| compound | system | functional | remark | result |
|---|---|---|---|---|
| SiO2(101) (α-cristobalite, 4.9 single silanols/nm²) | band of the scissor of CH2 bonded to C and Ru (mixed with the C-C stretch of CH2 bonded to C and Ru; antisymmetric deformation of CH3 bonded to C; 2 modes per cell) at the reacting site after the step O-H* + Ru(EtCp)(dmpd) → O-Ru(dmpd)* + EtCpH (dmpd = 2,4-dimethylpentadienyl), 1.6 nm² surface cell | DFT-PBEsol | not checked against measurements; the product may have lower forms; rough, from few k-points | infrared intensity (per cell, summed over both in-plane directions) 17 km/mol |
| H–Si(110) (one Si–H bond per surface Si) | band of the antisymmetric C-H stretch of CH3 bonded to Si (6 modes per cell) at the reacting site after the step Si-H* + SiMe3(NMe2) → Si-SiMe3* + HNMe2, 1.3 nm² surface cell | DFT-PBEsol | not checked against measurements; the product may have lower forms | infrared intensity (per cell, field normal to the surface) 7.7 km/mol |